DFT results

## Ba9Sb2Te6 [R-3]
HSE06 results
calculated electronic band gap: 1.38 eV

## K8Zn4Ge4O15(O2) [No. 4]
HSE06 results
calculated electronic band gap: 4.37 eV

## Li6Zn9N8 [No. 44]
r2SCAN results
calculated electronic band gap: 0.56 eV

## Hg2SO3F4 [No. 4]
HSE06+D3 results
calculated electronic band gap: 2.60 eV